First-principles data

SnW3O9 [P6/mmm] / r2SCAN / magnetic moment per atom: 0.00 μB per atom
MoAsTe2 [P-3m1] / rev-vdW-DF2 / computed band gap E_g: 0.55 eV
PdSeBr [P42/mmc] / r²SCAN+rVV10 / mass density: 6.20 g/cm3 / energy relative to the most stable decomposition products: -29 meV per atom / cohesive energy of the solid: 3.28 eV atom⁻¹ / density of states at the Fermi level: 0.27 per eV per atom
ScSiO2(PO4) [P1] / HSE06 / computed smallest direct band-gap energy E_g,dir: 7.16 eV
ZrOSe [P213] / r2SCAN / volume: 16.6 Å³ per atom
Hf3CN2 [P-3m1] / r2SCAN / mass density: 13.36 g/cm3 / energy relative to the most stable decomposition products: 17 meV per atom / cohesive energy of the solid: 7.71 eV atom⁻¹ / density of states at the Fermi level: 0.26 per eV per atom
YScSb2 [R-3m] / r2SCAN / ρ_ph(300 K) along the best-conducting direction (r2SCAN): 19.40 μΩ cm / r2SCAN electrical resistivity anisotropy ratio (max/min): 1.02 / r2SCAN electron-phonon resistivity at 77 K in the Ziman approximation: 2.87 μΩ cm / temperature coefficient of the phonon-limited resistivity at 300 K in r2SCAN: 0.36 % per K / electron transport lifetime τ_tr at 300 K (Drude model, r2SCAN): 42.7 fs / r2SCAN plasma frequency: 2.42 eV
AlGeTe [R-3m] / r²SCAN+rVV10 / ΔH_f: -0.33 eV atom⁻¹
Mn2Rh4SnGe [R-3m] / r2SCAN / current spin polarization: 88 % / minimum plasma energy ħω_p over all directions: 4.43 eV / largest principal value of the plasma frequency tensor: 4.43 eV / resistivity × mean free path (ρλ): 16.6 10⁻¹⁶ Ω m² / ρ × λ (best axis): 16.3 10⁻¹⁶ Ω m² / resistivity–mean free path product along the least favorable axis: 17.3 10⁻¹⁶ Ω m²
Tl2SeCl6 [Fm-3m], temperature: 600, doping: 21 / r²SCAN's bands with HSE06's correction to the gap (with spin-orbit coupling) / computed signed energy gap E_g including SOC (negative for overlapping bands): 3.03 eV
Au3Tl3As2 [R-3m] / r²SCAN+rVV10 / computed band gap E_g: 0.00 eV
Rh4As [Cmmm], compare: mixture / RPBE against the same mixture / RPBE formation energy with respect to the mixture of competing phases: 175 meV per atom